Formula	System	Theory	Remark	Result
H-terminated Si(001)-2×1 (except at the reaction site)	reaction SiH2Br2(g) → SiH2Br* + Br* (dissociative adsorption) at the two atoms of one dimer (bare Si and bare Si), simulation box cross-sectional area: 2.36 nm2	transition-state theory on r2SCAN+rVV10	this method missed its lab check on barriers	log10 of the pseudo-first-order rate constant (s⁻¹) for reaction of a free site with the gas at 1 Torr and 400 °C 3.7; log10 of the pseudo-first-order rate constant (s⁻¹) for reaction of a free site with the gas at 1 Torr and 600 °C 3.1; log10 of the pseudo-first-order rate constant (s⁻¹) for reaction of a free site with the gas at 1 Torr and 800 °C 2.8; log10 of the pseudo-first-order rate constant (s⁻¹) for reaction of a free site with the gas at 1 Torr and 1000 °C 2.6
amorphous SiO2 with a surface OH concentration of 4.1 × 10¹⁴ cm⁻²	etch step (*O)2SiF2 + H2S(g) → (*O)SiF2(SH) + *OH (H2S breaking the Si-O back bond; once the site has reacted with 1 HF), at the Si atom initially bonded to two F (1.57, 1.58 Å) and two O (1.60, 1.61 Å), 1.61 Å bond cleaved, 1.45 nm² surface cell	transition-state theory on r2SCAN+rVV10	this method missed its lab check on barriers; one patch of a glass that a learned potential made; one site of one small amorphous model; the surface is metastable, as it has a lower form	log₁₀[r(1 Torr, 25 °C)/s⁻¹] for reaction from the gas phase (r per free site) -19.6; log₁₀[r(1 Torr, 250 °C)/s⁻¹] for reaction from the gas phase (r per free site) -10.4; log₁₀[r(1 Torr, 600 °C)/s⁻¹] for reaction from the gas phase (r per free site) -5.4; log₁₀ of the surface reaction rate constant k (s⁻¹) from the adsorbed state at 25 °C -15.7; log₁₀ of the surface reaction rate constant k (s⁻¹) from the adsorbed state at 250 °C -4.1; log₁₀ of the surface reaction rate constant k (s⁻¹) from the adsorbed state at 600 °C 2.0